triclinic Li6Zr6HCl18 in P1 by r2SCAN -> calculated bandgap 0.46 eV
PuBrCl in P3m1 by HSE06 -> calculated bandgap 0.00 eV
triclinic C4H14F4N2O2V in P-1 by HSE06 -> calculated bandgap 4.21 eV
tetragonal CsRbCa2P2 in P4mm by r²SCAN+rVV10 -> calculated bandgap 2.02 eV
monoclinic NiVSe4 in Cm by HSE06 -> calculated bandgap 0.00 eV
Ti4CuZnC2 in P-6m2 by r2SCAN -> calculated bandgap 0.00 eV
LaFe2SiN in Cmcm by HSE06 -> calculated bandgap 0.00 eV
Na5PuS5 in C2/m by HSE06 -> calculated bandgap 1.33 eV